Simulation summary

With DFT-r2SCAN, we obtain for a (100)-cut slab of NiCaPN (thickness ≈ 7 Å, indices referred to the ordered cell, Ba substituted for the outermost Ca) a work function of 2.25 eV.

With MACE-MPA-0 (machine-learned potential), we obtain for CoMnSi2 (C2/m, #12) a G_VRH of 93.81 GPa, a modulus of elasticity (Hill average) of 250.9 GPa, a C11 of 390.8 GPa, a C12 of 160.2 GPa, a C13 of 219.1 GPa and a C33 of 331.1 GPa.

Calculations on SrAgSbSe3 (P21/m) with DFT-PBEsol (remark: doubtful) yield a total (electronic + ionic) dielectric constant of 45.7.

Calculations on Fe2PdPtTe8 (C2/m) with DFT-r2SCAN yield a total magnetic moment per atom of 0.19 Bohr magnetons per atom.

Calculations on MnVRb2F6 (Fm-3m, #225) with DFT-r2SCAN yield a maximum local spin moment of 4.593 Bohr magnetons.

With DFT (LDA), we obtain for the (001) surface of GeSi2 (I41/amd) (12.4 Å film, hydrogen-capped) a theoretical energy band gap of 0.93 eV.

With PET-OMat-S+D3(BJ) (machine-learned potential), we obtain for a Sn(Ga) center in chalcopyrite AGSe (I-42d, #122) (1/8 substitution) a substitution energy E_sub of 1.08 eV.

Calculations on Au4Cs2AsP (Amm2, #38) with MACE-MPA-0+D3(BJ) (machine-learned potential) yield a formation energy per atom of -0.28 eV atom⁻¹.

With DFT-r2SCAN, we obtain for a N(C) center in Ta2TiC2 (C2/c, #15) (1/12 substitution) a lattice parameter a of 5.364 Å, a lattice parameter b of 9.299 Å, a length of lattice vector c of 5.375 Å, an average distance from the dopant site to its 6 nearest neighbors of 2.166 Å and a relative change in volume per atom of -0.562 %.

With DFT-PBEsol, we obtain for a ZnAg5Mg4(110) slab (P4/mmm, #123) (9.2 Å thick film) (remark: doubtful) a N(E) within ~0.2 eV of EF of 0.374 states/eV per atom.

Calculations on a (110)-cut slab of Rh4Cr (slab thickness ca. 13 Å, Miller indices {210} referred to the underlying cubic lattice) with DFT (LDA) (remark: doubtful) yield a work function of 4.93 eV.

With DFT-r2SCAN, we obtain for a neutral Rh(Ga) center (8-fold site) in Ga3Rh4Cr (R-3m, #166) (32-atom supercell) an average displacement of first-nearest-neighbor atoms away from the defect site of 0.068 Å and a largest displacement magnitude among host-lattice atoms of 0.094 Å.

Calculations on Al5GaIn2N8 (Cm, #8) with r2SCAN0 yield a theoretical largest eigenvalue gap in the neighborhood of the Fermi level of 4.152 eV and a theoretical highest occupied to lowest unoccupied eigenvalue gap of 4.152 eV.

Calculations on Sn2PtFeNb2 (I-42d, #122) with DFT-HSE06 yield a formation energy per atom of -0.27 eV atom⁻¹.

With DFT-r2SCAN, we obtain for a Hg(Al) center in Al2Ga3In3N8 (C222, #21) (1/4 substitution) a lattice parameter a of 9.441 Å, a lattice parameter b of 9.364 Å, a length of lattice vector c of 4.685 Å, an average distance from the dopant site to its 4 nearest neighbors of 2.264 Å and a relative change in volume per atom of 2.966 %.

Calculations on the (110) surface of Sc4ZrRu5 (P4/mmm) (4.5 Å film) with DFT-r2SCAN yield a N(E) within ~0.2 eV of EF of 0.938 states/eV per atom.

Calculations on a neutral Rh(Ni) center in NiRhIrHf (Pmmm, #47) (32-atom supercell, elemental reference states) with DFT-r2SCAN yield a defect formation energy of -0.38 eV.

With DFT-PBEsol, we obtain for a neutral Hf(Pt) center in ZnPtHfMg (F-43m, #216) (32-atom supercell) a N(E) within ~0.4 eV of EF of 0.586 states/eV per atom.

Calculations on La2MgCa (P4mm, #99) with DFT-PBEsol yield a formation energy per atom of -0.01 eV atom⁻¹.

Calculations on a Sc(W) center in triclinic copper tungstate (1/4 substitution) with SOGGA (remark: not the ground state; doubtful: it includes the strain energy of another functional's geometry) yield a substitution energy E_sub of 0.72 eV.

With PET-OMAD-S (machine-learned potential), we obtain for a Ga2Ca4N(110) slab (I41/amd, #141) (8.4 Å thick film) a surface energy σ of 0.77 J m⁻².

Calculations on S substituting for O (site 2 of 2) in Ta2VO6 (P42/mnm) (1 in 24) with r2SCAN+D3(BJ) (remark: not the ground state) yield a total spin magnetic moment of the cell of 12 Bohr magnetons and a maximum local spin moment of 2.249 Bohr magnetons.

With CAM-B3LYP+SOC, we obtain for HfGe2SiO8 (C2/m) a theoretical largest eigenvalue gap in the neighborhood of the Fermi level of 7.599 eV and a theoretical highest occupied to lowest unoccupied eigenvalue gap of 7.599 eV.

Calculations on a Mg6S5Se(010) slab (C2/m, #12) (5.5 Å thick film) with WC (remark: doubtful: it includes the strain energy of another functional's geometry) yield a surface energy σ of 1.19 J m⁻².

With r2SCAN+rVV10, we obtain for Cr2MnTeO8 (Cmmm, #65) (remark: not the ground state) a theoretical energy band gap of 0.00 eV.

With DFT-PBEsol, we obtain for a La(Y) center in Ga2Zn2Y (I4/mmm, #139) (doped with 11.1% lanthanum) (remark: doubtful: differences from other cells or methods may come from unequal k-meshes, smearings or other settings) a N(E) within ~0.4 eV of EF of 0.270 states/eV per atom.

Calculations on BaSiTe3 (P-1, #2) with DFT-PBEsol yield an electron effective mass m* of 0.38 mₑ.

Calculations on GaAuZr (F-43m, #216) with DFT-PBEsol yield a softest optical mode frequency at q = 0 (negative if unstable) of 166.4 cm⁻¹.

Calculations on a (001)-cut slab of NbGe (~10 Å thick) with MS-PBEl yield a N(E) within ~0.2 eV of EF of 0.472 states/eV per atom.

With DFT-r2SCAN, we obtain for a GeSb2Se2Te2(10-11) slab (R-3m, #166) (7.1 Å thick film) an avg. NN distance rNN of 2.632 Å, a film thickness measured between the outermost atomic centers of 6.978 Å and a min. internuclear distance of 2.457 Å.

Calculations on AuNi3Hf4 (Pm, #6) with HSE12s yield a theoretical energy band gap of 0.00 eV.

With DFT-PBEsol, we obtain for a Ga(Si) center (site 3 of 4) in SnGeSi4N8 (Pm, #6) (1/8 substitution) (remark: doubtful: the moment doesn't fit the electron count, so bands are partly filled on this k-mesh) a total spin magnetic moment of the cell of 0.669 Bohr magnetons and a maximum local spin moment of 0.182 Bohr magnetons.